DFT results

formula	symmetry	system	functional	remark	density of states N(E) averaged over approximately EF ± 0.4 eV [states/eV per atom]
InPdTi6	Pm-3	neutral Ti-on-Pd antisite defect, 32-atom cell	HSE	-	0.879
Hf2S4Se2Ta	P-3m1	Bi at the S position (site 2 of 2), 1 in 16	rVV10	-	0.336
Ta2Nb2C5	Cm	-	LAK	-	0.332
Mo7N8Ta	Cm	-	HISS	-	0.279
Sr2Pt4Ga3Sb	P-4m2	neutral Sb-on-Ga antisite (5-fold site), 30-atom cell	SOGGA	-	0.432
MoNb	Pm-3m	-	GGA-PBEsol	-	0.666
GaMg5Sn	P4/mmm	Cd at the Ga position, 1 in 8	TPSS	doubtful	0.289
Mo3SnS6Se2	P3m1	P substituting for S (site 2 of 6), 1 in 18	GFN1-xTB (tight binding)	-	0.273
Ca2Pd3AuSi4	P-4m2	neutral Pd vacancy (site 3 of 3), 40-atom cell	DFT-LDA	-	0.480
CGeSi	P1	Pb at the Ge position (site 3 of 4), 1 in 8	HSE	-	0.099
Au4Ga2Mg2Sr3	P-3m1	-	r²SCAN	-	0.487
Ag4Au3Pt	P-1	neutral Ag-site vacancy (next to 6 Ag, 5 Au and 1 Pt), 32-atom cell	r²SCAN	-	0.318
La2Pd4GaAs3	C222	In substituting for Pd (site 3 of 3), 1 in 12	r2SCAN+D3(BJ)-ATM	-	0.402
Ba2InOSr	P4/mmm	-	optB88-vdW	-	0.617
A15 Mo3Al	Pm-3n	-	BLYP	-	0.463
NbW2Mo	Immm	-	r2SCAN+SOC	-	0.427
RhSi2Ti2	P4/mbm	-	rev-vdW-DF2	-	0.586
C2SiW	R3m	neutral C-site vacancy (4-fold site), 28-atom cell	GGA-PBEsol	-	0.403
Si7C	Pm	Mg substituting for Si (site 2 of 7), 1 in 28	r²SCAN	-	0.117
Mg2Pd9Ta	P4/mmm	-	HSE	-	0.459
americium antimonide	R-3m	-	GGA-PBEsol	doubtful	2.256
AuIn6Pd5	P2/m	neutral interstitial C, 24-atom cell	r²SCAN	-	0.270
YRu2Ga2C	P4/mmm	-	HSE	-	0.340
Ag3In6Sr2	P31m	neutral In-site vacancy (10-fold site), 33-atom cell	r2SCAN+D3(BJ)	-	0.433